monoclinic AgMnI$_{4}$ (C2) by MACE-MPA-0 (machine-learned potential) (remark: not the ground state) → elastic Debye temperature 79.42 K
tetragonal SrNbNO$_{2}$ (P4mm) by PET-MAD-S 1.6 (machine-learned potential) → elastic Debye temperature 460.8 K
hexagonal RbKNaSb (P6$_{3}$mc) by PBEsol → elastic Debye temperature 173.2 K
orthorhombic Ti$_{5}$Mg$_{3}$ (Cmmm) by r2SCAN → elastic Debye temperature 401.8 K
monoclinic NbAg$_{4}$ (C2/m) by PET-OMat-S (machine-learned potential) → elastic Debye temperature 214.8 K
BaPbO2 (P4/mmm) by HISS → elastic Debye temperature 285.6 K
RhNiTi2Al4 (Imm2) by PBEsol → elastic Debye temperature 417.2 K
trigonal RaMgSbH (P3m1) by r2SCAN → elastic Debye temperature 226.7 K
MgWMn2B4 (Pmmm, #47) by HSE06 → elastic Debye temperature 672.5 K
orthorhombic Hf$_{5}$C$_{4}$O (Immm) by r2SCAN → elastic Debye temperature 536.2 K
rhombohedral Sr$_{3}$Bi$_{2}$O$_{4}$Te$_{2}$ (R-3m) by r2SCAN+D3(BJ) → elastic Debye temperature 207.3 K
orthorhombic Nb$_{5}$Pb (Cmmm) by r2SCAN → elastic Debye temperature 295.9 K
Ta2V (I4/mmm) by HSE06 → elastic Debye temperature 246.1 K
monoclinic Ti$_{2}$RhAl$_{5}$ (C2/m) by r2SCAN → elastic Debye temperature 504.7 K
orthorhombic Cr$_{2}$RuPt (Pmmm) by SevenNet-0 (machine-learned potential) → elastic Debye temperature 298.1 K
orthorhombic VMnIrAu (Pmmm) by LDA (remark: doubtful) → elastic Debye temperature 419.9 K